First-principles data

In1 N4 Sc2 Y1 (space group R3m)
functional: r2SCAN
V/N: 12.5 Å³/atom

GaNbO4 (gallium orthoniobate) (space group F-43m)
functional: optB88-vdW
bulk modulus B: 86 GPa